DD-PBE0 + transition-state theory with r²SCAN prefactors gives an O vacancy in amorphous InGaZnO4 (cooled at 3 K/ps) (mean over samples) (remark: a learned potential made the glass; not checked against measurements) an activation energy of the defect diffusion coefficient, charge +2, 100–400 °C of 1.62 eV.